Computed values

Calculations on interstitial H near the interface of Al2O3 on 4H-SiC(0001) (0.4 Å into the amorphous Al2O3 from interface 2, the C face, (000-1), of 4H-SiC against Al2O3, bonded to 1 C at charge +1, bonded to 1 C at charge -1) with TASK (remark: one site in one model; shallow levels aren't counted; includes a wider rearrangement of the stack) yield a stable charge state across the 4H-SiC band gap of -1 e.